DFT results

crystal  space group  system  functional  remark  result
step in which adsorbed CH<sub>3</sub>CH(CH<sub>3</sub>)N and adsorbed O react to give adsorbed CH<sub>3</sub>C(CH<sub>3</sub>)N and adsorbed OH on Ni(111)  -  -  RPBE//rev-vdW-DF2  not checked against measurements  reaction energy for separately adsorbed reactants and products 0.27 eV
polar orthorhombic (Pca21) ZrO2 with Al on 12.5% of the cation sites and Nb on 12.5% of the cation sites  -  stress-free, one quasi-random Zr24Al4Nb4O64 cell  r²SCAN+rVV10  -  effective number of nearest neighbors of O 3.0; average bond length of O 2.077 angstrom
step in which adsorbed CHCHCHC(CH)CHC and adsorbed O react to give adsorbed CCHCHC(CH)CHC and adsorbed OH on Ru(0001)  -  -  harmonic transition-state theory on optB88-vdW//rev-vdW-DF2  the same calculation in rev-vdW-DF2 missed its lab check on barriers  log10 k<sub>fwd</sub> (s⁻¹ per site, unit coverages) at 200 °C -2.6; log10 k<sub>fwd</sub> (s⁻¹ per site, unit coverages) at 300 °C 0.2; log10 k<sub>fwd</sub> (s⁻¹ per site, unit coverages) at 400 °C 2.2; common logarithm of the rate constant of the back reaction in s⁻¹ per site, at 300 °C and unit coverages 3.2
pre-reaction complex of the gas-phase protolysis TiI4 + CH3OH → Ti(CH3O)I3 + HI  -  singlet state  ωB97M-V//ωB97X-D3(BJ)  not checked against measurements  relative enthalpy at 298 K (vs. separated reactants) -45.0 kJ mol⁻¹
the gas-phase dissociative electron attachment e⁻ + BH2(NHtBu) → BH2 + NHtBu⁻  -  -  PBE0-D3(BJ)//ωB97X-D3(BJ)  not checked against measurements  thermodynamic energy threshold E<sub>thr</sub> at 0 K 5.12 eV
amorphous SiO2 with 4.1 OH per nm²  -  band of the O-H stretch of OH bonded to Si (2 modes per cell) at the reacting site after the step O-H* + O-HfCl3* → (O)2HfCl2* + HCl (earlier: HfCl4 binds at O-H and loses Cl as HCl), 1.5 nm² cell  r²SCAN+rVV10  not checked against measurements; one small patch, and a learned potential made the glass; the product may have lower forms  out-of-plane IR intensity per cell 33 km/mol
deprotonation of [Cu(C<sub>6</sub>H<sub>4</sub>O<sub>2</sub>)(H<sub>2</sub>O)<sub>2</sub>] to [Cu(C<sub>6</sub>H<sub>4</sub>O<sub>2</sub>)(OH)(H<sub>2</sub>O)]⁻ and H⁺ in aqueous solution  -  ligand, in any protonation state: catecholate  PBE0-D3(BJ)/SMD//B3LYP-D4 with no outer waters and a literature proton hydration energy  the same calculation in ωB97M-V/SMD missed its lab check; the method's mean absolute error on like measurements is 4.1 log units; a ligand is largely a radical, so the oxidation state is only formal  dissociation constant (pKa, 25 °C) 5.9
wurtzite AlN with 25% Sc on the cation sublattice  -  (0001) monodomain film, in-plane biaxial strain 0%, a single quasi-random Al<sub>36</sub>Sc<sub>12</sub>N<sub>48</sub> configuration  LDA  not checked against measurements  elastic stiffness C<sub>11</sub> 328 GPa; elastic stiffness C<sub>12</sub> 156 GPa; elastic stiffness C<sub>13</sub> 136 GPa; elastic stiffness C<sub>33</sub> 230 GPa; elastic stiffness C<sub>44</sub> 104 GPa
low-density amorphous InGaZnO<sub>4</sub> (5.24 g/cm³)  -  O atom (neighbours Zn at 1.95 Å (which has 4 O), Ga at 1.96 Å (4 O), In at 2.11 Å (5 O), In at 2.26 Å (6 O); 2.46 Å from the defect) at interstitial H (charge -1; as H on metal; nearest metals Ga at 1.6 Å, Ga at 1.8 Å, Ga at 2.6 Å, Zn at 2.7 Å and Zn at 3.4 Å)  HSE06 on r²SCAN geometries  such values missed their lab check; a learned potential made the glass; usually not the lowest form at this charge  ¹⁷O QCC (C_Q) 3.64 MHz; EFG tensor asymmetry 0.24
an adatom of H on free-standing monolayer WS2 (2H) under 2% biaxial tension  -  -  rev-vdW-DF2  such values missed their lab check  charge-state transition level (-/0) referenced to the VBM 1.55 eV; charge-state transition level (-/0) under the CBM -0.10 eV; ε(0/-1) − E<sub>vac</sub> -4.32 eV
freestanding (001)-oriented monoclinic Hf<sub>0.5</sub>Zr<sub>0.5</sub>O<sub>2</sub> (P21/c) thin film with a thickness of 6 cation layers  -  Hf/Zr alternating plane by plane, after adsorption of 2 NH<sub>3</sub> per side per 27 Å² cell  HSE06 on r²SCAN+rVV10 geometries  not checked against measurements  surface energy σ (mean of both faces, relative to the crystal and free NH3 at 0 K) 0.50 J/m^2; energy with respect to the bulk monoclinic (P21/c) phase and isolated NH<sub>3</sub> at 0 K 137.9 meV per cation; E(parent bulk) − E(monoclinic P21/c bulk) 0.1 meV per cation; total-energy change on adsorption per NH<sub>3</sub> added to the pristine slab (negative if stabilizing) -0.866 eV
bare (110) face of RuAl  -  O atom (bonded to H and C, and to Ru of the surface) of intact adsorbed iPrOH, adsorbate coverage of 1.00 per nm²  r²SCAN ΔSCF on r²SCAN+rVV10 geometries  its lab check passed, but had no case like this  O 1s core-level binding energy (CLBE, Fermi-level reference, aligned to one measured peak) 533.10 eV
non-crystalline Ga-Zn oxide of metal composition Ga:Zn = 1:1  -  O atom (bonded to 1 Ga and 2 Zn; 3.59 Å from the defect) at interstitial H (charge +1; as a hydroxyl; nearest metals Ga at 2.3 Å, Zn at 2.3 Å, Ga at 2.4 Å, Ga at 2.6 Å and Zn at 2.8 Å)  LAK on r²SCAN geometries  such values missed their lab check; a learned potential made the glass  ¹⁷O QCC (C_Q) 4.08 MHz
D022 VNi3  I4/mmm  r2SCAN structure  r²SCAN + Boltzmann transport with a constant mean free path  not checked against measurements  Δρ<sub>⊥</sub>/ρ<sub>0</sub> (orbital, averaged over three axes, Bλ = 100 T·nm) 0.21 %; Δρ<sub>⊥</sub>/ρ<sub>0</sub> (orbital, averaged over three axes, Bλ = 1000 T·nm) 12 %; relative resistivity change from orbital motion in a longitudinal magnetic field, averaged over three axes at Bℓ = 100 T nm 0.15 %; relative resistivity change from orbital motion in a longitudinal magnetic field, averaged over three axes at Bℓ = 1000 T nm 10 %
an N dangling bond (backed by two Si) near the interface of Si3N4 on the polar faces of Al0.25Ga0.75N  -  3.3 Å into the amorphous Si3N4 from interface 1, the metal face, (0001), of Al0.25Ga0.75N against Si3N4, total charge 0, reaction: N• + H2 → N-H + H  r²SCAN+rVV10 + transition-state theory with a kT/h prefactor  one path at one site in one model; not checked against measurements  log10(k<sub>reverse</sub> [s⁻¹]) at 125 °C, incl. ZPE 5.1; log10(k<sub>reverse</sub> [s⁻¹]) at 400 °C, incl. ZPE 8.6
hydrogen-passivated Si(100)-2×1 surface with a single H on every dimer atom  -  Si atom (in C3H9Si; bonded to 3 C, and to Si of the surface) of the adsorbed product of the step Si-H* + SiMe3(NMe2) → Si-SiMe3* + HNMe2, adsorbate coverage of 0.85 per nm²  r²SCAN on r²SCAN+rVV10 geometries  the product may have lower forms  ground-state partial charge on Si from Bader analysis 2.31 e; Si Bader charge (core-hole state, incl. hole charge) 0.97 e; change in adsorbate Bader electron population from the ground state to the core-hole state (overestimates electron transfer) 0.96
KRh2As2  I4/mmm  r2SCAN structure  PBEsol  -  average carrier speed at the Fermi level 5.57 ×10⁵ m/s
a single Ru adatom on W(110) with Ti in a quarter of its top layer  -  -  r²SCAN+rVV10  not checked against measurements; the added element's arrangement is assumed  adatom migration barrier for hopping in the most favorable direction 1.126 eV
aqueous conversion of [TeCl3(OH)(H2O)] (distorted square pyramidal, singlet) to [TeCl3(OH)] (seesaw, singlet)  -  water gained or lost referenced to the liquid  r²SCAN-D4/SMD//B3LYP-D4 with no outer waters  not checked against measurements  ΔG⦵ at 25 °C 13.1 kJ mol⁻¹
gaseous SbMe2(SMe)⁻  -  doublet, anion of: (methanethiolato)dimethylantimony  ωB97X-D3(BJ)  -  Sb Hirshfeld charge -0.03 e; Hirshfeld partial charge on each Me ligand -0.21 e; Hirshfeld charge on the methanethiolato ligand -0.56 e; Sb Hirshfeld spin population 0.64; sum of Hirshfeld atomic spin populations within each CH3 ligand 0.05; Hirshfeld spin population on the methanethiolato ligand 0.27
F<sub>2</sub> on AlN(0001) where each top Al atom carries either NH<sub>2</sub> (three in four) or NH<sub>3</sub> (one in four)  -  coverage 1.00 per nm², reacted: split into HF (with H from the surface, unbound) and F (on Al), 1 F-F bond opened  rev-vdW-DF2//r²SCAN+rVV10  not checked against measurements; the slab has an unscreened polarization field  reaction energy for chemisorption from the gas, with reaction at the surface (negative = exothermic) -5.24 eV
4H-SiC  P6<sub>3</sub>mc, hexagonal  In<sub>C</sub> defect, 4H polytype, C(h) site, q = -1, no phonon-carrier scattering, defect concentration 1×10²⁰ cm⁻³, directionally averaged  r²SCAN + T-matrix and Boltzmann transport  this method missed its lab check on dopants that give free carriers; the defect's scattering is probably a little low  lattice thermal conductivity suppression (1 − κ<sub>L</sub>/κ<sub>L</sub>,0) at room temperature 67 %; excess thermal resistivity at room temperature 4.8 m K/kW
diffusion of the O vacancy in bulk monoclinic ZrO2  -  charge state q = +2  r2SCAN  not checked against measurements; no finite-size charge correction  E<sub>m</sub> 0.70 eV
gas-phase reaction Cu(hfac)(cod) → Cu(cod) + hfac  -  cod: 1,5-cyclooctadiene, hfac: hexafluoroacetylacetonate  a collision-limit estimate on ωB97M-V//PBE0-D3(BJ) with Lindemann falloff  not checked against measurements  log₁₀ k<sub>ub</sub> (s⁻¹), upper bound at T = 300 °C and p(N<sub>2</sub>) = 100 Pa -23.7